Ta8Al in I4/mmm, (001)-plane biaxial strain: -0.5% by r2SCAN → density of electronic states g(E) within roughly 0.2 eV on either side of the Fermi level 0.934 states/eV per atom, strain energy 0.493 meV/atom, average in-plane stress (tensile positive) -1.089 GPa
In4BiSb2Se in I-42m, (100)-plane biaxial strain: +1% by HSE06 → density of electronic states g(E) within roughly 0.2 eV on either side of the Fermi level 0.232 states/eV per atom, strain energy 0.948 meV/atom, average in-plane stress (tensile positive) 0.426 GPa
HfZrB4 in Pmmm by LDA → density of electronic states g(E) within roughly 0.2 eV on either side of the Fermi level 0.091 states/eV per atom
CaTiCu2Ge in I-4m2 by optB88-vdW → density of electronic states g(E) within roughly 0.2 eV on either side of the Fermi level 0.525 states/eV per atom
half-Heusler CdCuSb by HSE06 → density of electronic states g(E) within roughly 0.2 eV on either side of the Fermi level 0.253 states/eV per atom, average electron speed at the Fermi level 9.142 10⁵ m/s
Ta2W3Ru4 in P-3m1 by PBEsol (remark: doubtful) → density of electronic states g(E) within roughly 0.2 eV on either side of the Fermi level 1.137 states/eV per atom
ZrTaFe2 in P4/mmm by r2SCAN+SOC → density of electronic states g(E) within roughly 0.2 eV on either side of the Fermi level 0.703 states/eV per atom, largest local spin magnetic moment μ_spin 1.479 μB, max. abs. orbital moment on a single atom 0.031 μB
Sr2TiNbO6 in I4/m, +3% uniaxial strain along [110], other dimensions held by HSEsol → density of electronic states g(E) within roughly 0.2 eV on either side of the Fermi level 0.194 states/eV per atom
CuAuAgIn2 in P3m1 by optB88-vdW → density of electronic states g(E) within roughly 0.2 eV on either side of the Fermi level 0.281 states/eV per atom
La2Fe2Al2C in C2/m, +1.6% (001) biaxial strain, out-of-plane dimension fixed by optB88-vdW → density of electronic states g(E) within roughly 0.2 eV on either side of the Fermi level 0.697 states/eV per atom
LaPt2GaGe in I4mm by WC → density of electronic states g(E) within roughly 0.2 eV on either side of the Fermi level 0.729 states/eV per atom
SrCu4As2 in R-3m by HSE06 → density of electronic states g(E) within roughly 0.2 eV on either side of the Fermi level 0.114 states/eV per atom